Computed values

With WC, we obtain for SnSi2 [Imma] (strained +4.5% in shear between [100] and [001]) an average DOS within approximately ±0.2 eV of the Fermi level of 0.151 states/eV per atom.
Calculations on Ag3In3Bi2 [Pm] (+2% biaxial strain parallel to (001)) with r²SCAN yield an average DOS within approximately ±0.2 eV of the Fermi level of 0.391 states/eV per atom, a total energy per atom referenced to zero strain of 1.558 meV per atom and an average in-plane stress (tensile positive) of 0.191 GPa.
Calculations on AuAg2Bi2 [Cmce] (at 1 GPa) with GGA-PBEsol yield an average DOS within approximately ±0.2 eV of the Fermi level of 0.412 states/eV per atom.
With GGA-PBEsol, we obtain for a sheet of LaNbSe6 an average DOS within approximately ±0.2 eV of the Fermi level of 0.311 states/eV per atom.
Measurements on AlMn (τ, P4/mmm) find an ordered moment of 1.94 μB (for Mn). Calculations on τ-AlMn with LDA yield an average DOS within approximately ±0.2 eV of the Fermi level of 0.583 states/eV per atom, an avg. Fermi velocity vF of 4.475 10⁵ m/s, a spin polarization P close to the Fermi level of -38.80 % and a max. atomic spin moment ms of 2.183 μ_B.
Calculations on Cr2PBr2I [Pmm2] (strained +3% in shear between [100] and [001]) with rev-vdW-DF2 yield an average DOS within approximately ±0.2 eV of the Fermi level of 0.318 states/eV per atom, a spin polarization P close to the Fermi level of 99.93 %, a max. atomic spin moment ms of 3.211 μ_B, a total energy per atom referenced to zero strain of 0.596 meV per atom and a shear component of the stress tensor of 0.259 GPa.
Calculations on PtNi3GeSi3 [Pm] (-1% biaxial strain parallel to (001)) with GGA-PBE yield an average DOS within approximately ±0.2 eV of the Fermi level of 0.310 states/eV per atom.
With TPSS, we obtain for fluorite-type ScH2 [Fm-3m] (+2% biaxial strain in the (001) plane) an average DOS within approximately ±0.2 eV of the Fermi level of 0.238 states/eV per atom and an avg. Fermi velocity vF of 5.632 10⁵ m/s.
Calculations on TiPtAl2 [Fm-3m] with AM05 yield an average DOS within approximately ±0.2 eV of the Fermi level of 0.847 states/eV per atom, an avg. Fermi velocity vF of 2.482 10⁵ m/s, a spin polarization P close to the Fermi level of 46.06 % and a max. atomic spin moment ms of 1.277 μ_B.
With rSCAN, we obtain for MnPt2Al [Fm-3m] an average DOS within approximately ±0.2 eV of the Fermi level of 0.423 states/eV per atom, an avg. Fermi velocity vF of 7.972 10⁵ m/s, a spin polarization P close to the Fermi level of -16.90 % and a max. atomic spin moment ms of 4.041 μ_B.
With GGA-PBEsol, we obtain for PdNi3Si4 [Pm] (+2.4% uniaxial strain along [001], other dimensions held) an average DOS within approximately ±0.2 eV of the Fermi level of 0.289 states/eV per atom, a total energy per atom referenced to zero strain of 5.757 meV per atom and an applied uniaxial stress (σ > 0 for tension) of 5.894 GPa.
With r2SCAN+rVV10, we obtain for L11 NiCu [R-3m] (remark: doubtful) an average DOS within approximately ±0.2 eV of the Fermi level of 0.750 states/eV per atom, a spin polarization P close to the Fermi level of -43.30 % and a max. atomic spin moment ms of 0.284 μ_B.